Simulation summary

According to r²SCAN molecular dynamics, the recoil ejection of Al from the surface of non-crystalline Al2O3 with F, in reconstructed form (kick along the outward normal to the Al atom, which has 3 Al-O and 1 Al-F bonds to the surface and lies 2.74 Å below the highest atom, 1.11 nm² cell at 0 K, one trajectory after a recoil of 20.64 eV) (remark: a learned potential made the glass) has a kinetic energy of the Al along the normal (at 4.5 fs) of 19.08 eV, a kinetic energy of the Al along the normal (at 9.26 fs) of 16.36 eV, a kinetic energy of the Al along the normal (at 13.56 fs) of 13.69 eV, a kinetic energy of the Al along the normal (at 19.34 fs) of 10.23 eV, a kinetic energy of the Al along the normal (at 26.11 fs) of 7.48 eV and a kinetic energy of the Al along the normal (at 32.48 fs) of 6.31 eV.